First-principles data

| crystal | symmetry | case | method | remark | result |
|---|---|---|---|---|---|
| Al3In2As2Sb3 | R3m | (0001)-plane biaxial strain: -3% | DFT (r2SCAN) | - | wavenumber of the lowest-lying optical phonon at the Brillouin zone centre (negative if imaginary) 34.56 cm^-1 |
| BaMn2BiAs (barium manganese bismuth arsenide) | I4mm | - | WC | not the ground state | electronic DOS in a window of about ±0.2 eV centered on the Fermi energy 0.652 states/eV per atom; spin polarization around the Fermi energy -21.00 %; largest local spin magnetic moment μ_spin 2.162 Bohr magnetons |
| RhNiCu | P3m1 | - | MACE-MPA-0 (machine-learned potential) | - | formation enthalpy 0.1 eV per atom |
| CdSn2I6 (cadmium tin iodide) | C2/m | uniaxial ε_[100] = +1%, ε⊥ = 0 | rVV10 | - | wavenumber of the lowest-lying optical phonon at the Brillouin zone centre (negative if imaginary) 19.07 cm^-1 |
| Sr2ScO4 (strontium scandium oxide) | I4/mmm | - | SevenNet-0 (machine-learned potential) | - | Hill-averaged shear modulus GH 48.73 GPa; Hill-averaged Young's modulus 127.9 GPa; stiffness matrix element C11 201.6 GPa; stiffness matrix element C12 58.21 GPa; stiffness matrix element C13 72.22 GPa; stiffness matrix element C33 213.8 GPa |
| MnFe2Pd intermetallic | I4/mmm | - | DFT-PBEsol | not the ground state; without LO-TO splitting | highest-frequency Γ mode without LO–TO splitting 290 cm^-1 |
| cadmium cyanamide | R-3m | - | hybrid DFT (HSE06) | - | wavenumber of the lowest-lying optical phonon at the Brillouin zone centre (negative if imaginary) 184.3 cm^-1 |
| Ta2V3Ni intermetallic | R-3m | - | MACE-MPA-0 (machine-learned potential) | - | formation enthalpy -0.1 eV per atom |